AsInSe2Zn2 (space group Imm2) by r2SCAN+rVV10 => volumetric mass density 5.43 g/cc, energy relative to the most stable decomposition products 40 meV/atom, atomisation energy per atom 3.04 eV per atom